Computed values

An In atom (bonded to 6 O; 2.50 Å from the defect) at interstitial H (charge +1; as a hydroxyl; nearest metals In at 2.5 Å, In at 2.5 Å, In at 2.7 Å, Zn at 3.0 Å and In at 3.3 Å) in In-Ga-Zn oxide (amorphous, 2:1:2 metal atomic ratio) was studied in r2SCAN meta-GGA (remark: such values missed their lab check, which had only other elements; a learned potential made the glass), where its ¹¹⁵In C_Q equals 256 MHz and its EFG asymmetry parameter η equals 0.54.